reaction of CH3C(O)OOH with GeH(GeH3)2(SiH3) in water to give CH3COOH and GeH(GeH3)2(OSiH3), 1 mol dm⁻³ in pure water, undissociated forms, no explicit solvent by ωB97M-V/SMD//B3LYP-D4 (remark: checked against only a few measurements) -> ΔG at 25 °C -418.2 kJ mol⁻¹, reaction electronic energy -423.3 kJ mol⁻¹
diamond cubic Si [Fd-3m], As on Si's site next to interstitial O, charge +1, Cs symmetry, local vibrational mode: the 2nd highest of 2, mostly of atoms other than the defect's O by PBEsol at r²SCAN's lattice -> harmonic vibrational frequency (64-site supercell, single k-point) 618 cm^-1
gaseous AsCl2(NHtBu) by PBE0-D3(BJ) -> shortest centre–ligand As–Cl bond length 2.181 Å, longest As–Cl distance from central atom to ligand 2.238 Å, R(As-N), central atom-ligand 1.800 Å, IAO atomic charge at the As centre 0.87 e, Bader charge of the central As atom 1.44 e
F on O's site in amorphous In-Ga oxide (In:Ga = 2:1), at an O site originally bonded to In at 2.16 Å, In at 2.17 Å, In at 2.25 Å, In at 2.30 Å, Fermi level at the conduction band minimum, against ½F2 and ½O2 by hybrid DFT (HSE06) (remark: a learned potential made the glass; not checked against measurements; one site in one model; may include the glass's own relaxation; includes a lasting rearrangement of the glass) -> energy of formation for charge state -1 1.47 eV
C [Fd-3m], interstitial C next to interstitial H, charge +1 by DFT (r2SCAN) (remark: such values missed their lab check) -> C 1s binding energy shift relative to defect-free bulk in the initial-state approximation (single atom 2.1 Å from the defect centre) 0.75 eV, initial-state contribution to the C 1s XPS binding-energy shift from the pristine crystal, averaged over 2 atoms 2.2 Å from the defect centre 0.98 eV, mean initial-state C 1s binding energy shift from the pristine crystal for 2 atoms at 2.7 Å from the defect centre, 3rd highest in value of 3 inequivalent sets there 0.61 eV, mean initial-state C 1s binding energy shift from the pristine crystal for 2 atoms at 2.7 Å from the defect centre, 2nd highest in value of 3 inequivalent sets there 1.08 eV, initial-state C 1s core-level binding-energy shift relative to the perfect crystal (single atom 2.7 Å from the defect center, highest value among 3 inequivalent sites at that distance) 1.16 eV, C 1s binding energy shift relative to defect-free bulk in the initial-state approximation (single atom 2.8 Å from the defect centre) 0.65 eV
alpha-MoSi2 [I4/mmm], Ge on Si's site by RPBE (remark: not checked against measurements) -> lowest eigenvalue of the elastic dipole tensor (positive for lattice expansion) 3.1 eV, second-largest principal component of the elastic dipole tensor (positive if the defect expands the lattice) 3.1 eV, elastic dipole tensor, max. principal value (> 0 for expansion) 4.0 eV
H at the Ru(0001)/N-terminated WC-type TaN(0001) coincidence interface, ground-state solute site, one solute per 1.01 nm² of interface, lattice-matched at 16:13 surface cells with a 13.9° twist, TaN strained by 2.2% and 2.2% by DFT (r2SCAN) (remark: an idealized interface, with no sites tried inside the TaN) -> distance from the H solute to the nearest Ru atom 1.86 Å, Q_Bader(H solute) -0.19 e, Voronoi volume of the H solute 7.4 Å3
molecular O2 trapped interstitially in an amorphous In/Ga/Zn oxide, In:Ga:Zn = 10:1:1, site next to a void, relaxing at q = 0 to triplet O2 with no O–metal bonds, Fermi level at the CBM, referenced to gas-phase O2 by HISS (remark: a learned potential made the glass; not checked against measurements, and a related check on crystals missed; without dispersion; one site in one model) -> energy of formation for charge state 0 0.86 eV, energy of formation for charge state -1 0.06 eV
In-Ga-Zn oxide (amorphous, 1:4:1 metal atomic ratio), Zn atom (bonded to 4 O; 3.99 Å from the defect) at interstitial H (charge +1; as a hydroxyl; nearest metals Ga at 2.5 Å, Zn at 2.5 Å, In at 3.0 Å, Ga at 3.4 Å and In at 3.4 Å) by LAK on r²SCAN geometries (remark: such values missed their lab check; a learned potential made the glass; the sign means little, as η is near 1) -> ⁶⁷Zn quadrupole coupling constant (C_Q) 33.6 MHz
amorphous Si3N4 with surface densities of 4.3 NH2 and 4.3 NH per nm², reaction N-H* + Hf(OtBu)4 → N-Hf(OtBu)3* + tBuOH (Hf(OtBu)4 = tetrakis(tert-butoxo)hafnium) at a full inhibitor layer of acetylacetone (enol) (bound by Hacac + NH2* → C5H7O2* + NH3; 3.4 per nm²), less one molecule per cell,, 1.16 nm² surface unit cell by ωB97M-V//r²SCAN+rVV10 (remark: not checked against measurements; a higher saddle may lie on the way; crowded by its periodic images; its edge-sharing tetrahedra may be unusually reactive; one patch of a glass that a learned potential made; the slab has a lower form) -> transition-state energy relative to the adsorbed state 3.85 eV
non-crystalline In-Zn oxide of metal composition In:Zn = 2:1, In atom (bonded to 6 O; 3.78 Å from the defect) at an O vacancy holding two H (charge +2; as one H on metal and a hydroxyl; the missing O was bonded to 2 In and 2 Zn; nearest metals In at 2.0 Å, Zn at 2.1 Å, In at 2.7 Å, Zn at 3.3 Å and Zn at 3.4 Å) by DFT (r2SCAN) (remark: such values missed their lab check, which had only other elements; a learned potential made the glass) -> C_Q(¹¹⁵In) -173 MHz, η (EFG) 0.80
SiH2Cl adsorbate on the silicon-terminated (112) face of tetragonal-phase WSi2 by rev-vdW-DF2 (remark: this method missed its lab check) -> reaction energy to form it from the gases SiH4, HCl and H2 -1.70 eV
gas-phase dissociation LaCl3(NCMe)⁺ → LaCl3⁺ + MeCN, NCMe: acetonitrile by ωB97M-V//ωB97X-D3(BJ) (remark: not checked against measurements) -> dissociation energy D_0 1.90 eV
acid hydrolysis of the Ga–As bond in the GaAs cluster model Ga(OH)2(H2O)-AsH2 by aqueous H3O⁺, 3 more waters included explicitly, 1 mol dm⁻³ etchant, proceeds by hydrolysis by ωB97M-V/SMD//B3LYP-D4 (remark: this method missed its lab check; in ωB97M-V/SMD it lies below a neighboring minimum, so is no barrier from that side; includes the metal's uptake of water; the metal may hold too few waters) -> relative free energy of TS2 at 25 °C (Ga-As cleavage, separated reactants taken as zero) 8.1 kJ mol⁻¹
one W atom on free-standing single-layer 1H-MoS2 with 3 vacant S columns around one ring, where the atom settles on the sheet by r²SCAN+rVV10 (remark: this method missed its lab check) -> perpendicular distance from the mid-plane of the sheet 1.37 Å
B2 RuAl [Pm-3m], DFT-r2SCAN optimised crystal structure by DFT (PBEsol) -> mean Fermi velocity vF 6.96 ×10⁵ m/s